[r2SCAN] ScCuOS [P222_1]: m_e* along c = 0.68 m₀, electron effective mass along the a axis = 0.69 m₀, electron effective mass along b = 19 m₀
[r2SCAN] Cu2CsF5 [P2_1/c]: m_e* at 5° from a = 9.6 m₀, electron effective mass along b = 11 m₀